| Formula | Space group | System | Functional | Total magnetization of the cell [μB] | Largest atomic spin magnetic moment [μB] |
|---|---|---|---|---|---|
| ordered Hf0.5Ti0.5O2 | Pc | neutral Ti-site vacancy, simulation box of 24 atoms | r²SCAN | 4 | 0.735 |